First-principles data

single Ag atom on bare low-quartz SiO₂(0001) whose surface is closed by siloxane bridges
functional: r2SCAN+rVV10
remark: the saddle is unconfirmed
shortest adatom–O bond length at the saddle point of the hop with the lowest activation energy: 2.93 Å
perpendicular height at the transition state for the most favourable hop, referenced to the clean surface's highest atom: 2.75 Å
Bader charge in the transition state (TS) of the easiest hop: 0.03 e
abs(μ_spin) on the adatom (Hirshfeld, easiest-hop saddle): 0.89 μB